r2SCAN+rVV10 predicts that C₁₀H₂₈ClN₅O₁₁S (#5) has an elastic modulus c11 of 30.8 GPa, an elastic modulus c12 of 9.1 GPa, an elastic modulus c13 of 22.4 GPa, an elastic modulus c22 of 30.4 GPa, an elastic modulus c23 of 18.5 GPa and an elastic modulus c33 of 45.8 GPa.
r2SCAN+rVV10 gives AgSn₂GeTe₄ (#10) an elastic modulus c11 of 89.2 GPa, an elastic modulus c12 of 30.0 GPa, an elastic modulus c13 of 44.0 GPa, an elastic modulus c22 of 94.7 GPa, an elastic modulus c23 of 41.4 GPa and an elastic modulus c33 of 77.7 GPa.
r2SCAN+rVV10 gives Tl(H₂S)(SH) (#2) an elastic modulus c45 of 0.8 GPa, an elastic modulus c46 of -0.6 GPa and an elastic modulus c56 of 1.5 GPa.
r2SCAN predicts that Mg4Ir2In5 (P2/m) has an elastic modulus c11 of 98.6 GPa, an elastic modulus c12 of 31.4 GPa, an elastic modulus c13 of 43.7 GPa, an elastic modulus c22 of 115 GPa, an elastic modulus c23 of 33.7 GPa and an elastic modulus c33 of 97.7 GPa.
r2SCAN predicts that Li2NbO3 (C2/m) has an elastic modulus c44 of 49.0 GPa, an elastic modulus c55 of 47.5 GPa, an elastic modulus c66 of 103 GPa, an elastic modulus c15 of 33.5 GPa, an elastic modulus c25 of -13.3 GPa and an elastic modulus c35 of 4.8 GPa.
r2SCAN gives PbTi₂O₅ (#59) an elastic modulus c44 of 32.9 GPa, an elastic modulus c55 of 34.0 GPa and an elastic modulus c66 of 91.9 GPa.
r2SCAN gives HfNbC2 (P4/mmm) an elastic modulus c11 of 545 GPa, an elastic modulus c12 of 164 GPa, an elastic modulus c13 of 120 GPa, an elastic modulus c33 of 610 GPa, an elastic modulus c44 of 191 GPa and an elastic modulus c66 of 237 GPa.
r2SCAN+rVV10 gives AgGaSnTe₄ (#82) an elastic modulus c11 of 42.3 GPa, an elastic modulus c12 of 19.0 GPa, an elastic modulus c13 of 27.0 GPa, an elastic modulus c33 of 46.4 GPa, an elastic modulus c44 of 23.2 GPa and an elastic modulus c66 of 18.6 GPa.
r2SCAN+rVV10 gives Mg(H₂SO₄)₂(HSO₄)₂ (#14) an elastic modulus c11 of 49.3 GPa, an elastic modulus c12 of 29.5 GPa, an elastic modulus c13 of 8.9 GPa, an elastic modulus c22 of 73.6 GPa, an elastic modulus c23 of 10.6 GPa and an elastic modulus c33 of 25.7 GPa.
r2SCAN gives ScCoPdGa (#216) an elastic modulus c11 of 189 GPa, an elastic modulus c12 of 106 GPa and an elastic modulus c44 of 78.2 GPa.
r2SCAN+rVV10 gives C₁₅H₁₄CoN₂O₄ (#2) an elastic modulus c45 of -5.4 GPa, an elastic modulus c46 of -1.2 GPa and an elastic modulus c56 of -3.7 GPa.
r2SCAN+U predicts that BiMnVO₅ (#2) has an elastic modulus c11 of 96.7 GPa, an elastic modulus c12 of 48.6 GPa, an elastic modulus c13 of 37.6 GPa, an elastic modulus c22 of 132 GPa, an elastic modulus c23 of 35.0 GPa and an elastic modulus c33 of 98.3 GPa.
r2SCAN predicts that Sc₆P₂S (#14) has an elastic modulus c11 of 120 GPa, an elastic modulus c12 of 66.3 GPa, an elastic modulus c13 of 34.6 GPa, an elastic modulus c22 of 168 GPa, an elastic modulus c23 of 63.2 GPa and an elastic modulus c33 of 143 GPa.
r2SCAN predicts that GdNi (Cmcm) has an elastic modulus c11 of 96.3 GPa, an elastic modulus c12 of 56.8 GPa, an elastic modulus c13 of 66.6 GPa, an elastic modulus c22 of 88.8 GPa, an elastic modulus c23 of 71.4 GPa and an elastic modulus c33 of 104 GPa.
r2SCAN gives BaFeGaAl₂ (#123) an elastic modulus c11 of 169 GPa, an elastic modulus c12 of 0.7 GPa, an elastic modulus c13 of 4.3 GPa, an elastic modulus c33 of 175 GPa, an elastic modulus c44 of 36.2 GPa and an elastic modulus c66 of 35.6 GPa.
r2SCAN+rVV10 gives La₆SnP₂Te₃ (#12) an elastic modulus c44 of 64.4 GPa, an elastic modulus c55 of 29.8 GPa, an elastic modulus c66 of 24.3 GPa, an elastic modulus c15 of 19.6 GPa, an elastic modulus c25 of -10.4 GPa and an elastic modulus c35 of -8.4 GPa.
r2SCAN predicts that ZrFeAl3 (Pnma) has an elastic modulus c44 of 92.1 GPa, an elastic modulus c55 of 50.4 GPa and an elastic modulus c66 of 72.9 GPa.
r2SCAN predicts that Sr₂MgAg₄Ge₃ (#115) has an elastic modulus c11 of 103 GPa, an elastic modulus c12 of 27.8 GPa, an elastic modulus c13 of 51.4 GPa, an elastic modulus c33 of 91.9 GPa, an elastic modulus c44 of 25.5 GPa and an elastic modulus c66 of 23.1 GPa.
r2SCAN+rVV10 gives BAsO₃ (#14) an elastic modulus c44 of 45.3 GPa, an elastic modulus c55 of 21.0 GPa, an elastic modulus c66 of 14.4 GPa, an elastic modulus c15 of -1.7 GPa, an elastic modulus c25 of -3.4 GPa and an elastic modulus c35 of -9.9 GPa.
r2SCAN+U predicts that Sr3Cr(BO3)3 (R-3) has an elastic modulus c15 of 12.5 GPa.
r2SCAN gives PdAu₅In₂ (#55) an elastic modulus c44 of 25.5 GPa, an elastic modulus c55 of 26.6 GPa and an elastic modulus c66 of 13.1 GPa.
r2SCAN+rVV10 predicts that C₉H₈O₄S (#2) has an elastic modulus c11 of 23.5 GPa, an elastic modulus c12 of 8.8 GPa, an elastic modulus c13 of 16.8 GPa, an elastic modulus c22 of 33.0 GPa, an elastic modulus c23 of 11.3 GPa and an elastic modulus c33 of 26.1 GPa.
r2SCAN gives Ca₂AlGeAs (#11) an elastic modulus c44 of 28.2 GPa, an elastic modulus c55 of 34.4 GPa, an elastic modulus c66 of 28.9 GPa, an elastic modulus c15 of 2.5 GPa, an elastic modulus c25 of -2.1 GPa and an elastic modulus c35 of -6.6 GPa.
r2SCAN+U+rVV10 gives Co(N₂H₅)₂(SO₄)₂ (#2) an elastic modulus c24 of -5.9 GPa, an elastic modulus c25 of 2.4 GPa, an elastic modulus c26 of 5.8 GPa, an elastic modulus c34 of -5.8 GPa, an elastic modulus c35 of -0.3 GPa and an elastic modulus c36 of -2.5 GPa.